First-principles data

We ran r2SCAN+rVV10 on rev-vdW-DF2 geometries on an ordered monolayer of the phosphonic acid C11H23O3P (R-PO(OH)2 → RPO3H* + ½ H2, R = undec-10-enyl) on bare Al(111) (4.15 molecules per nm², 2 per cell) (remark: not checked against measurements; a thicker slab binds a little more weakly) and found that its energy change per molecule on reaction of the gas with the uncoated surface (negative if energy is released) is -3.29 eV. We ran BEEF-vdW on rev-vdW-DF2 geometries on an ordered monolayer of the phosphonic acid C6H7O3P (R-PO(OH)2 → RPO3* + H2, R = phenyl) on bare Ta(110) (4.35 molecules per nm², 2 per cell) (remark: not checked against measurements) and found that its energy change per molecule on reaction of the gas with the uncoated surface (negative if energy is released) is -3.86 eV and its Φ_bare is 5.01 eV.